HfSe2, 2D sheet, two layers, parallel, Se over Hf
functional: PBE
valence band maximum below the vacuum level: 5.47 eV

ScBiSe2Te, 2D sheet, two layers, turned 180°, Te over Bi
functional: LDA
remark: doubtful
valence band maximum below the vacuum level: 4.14 eV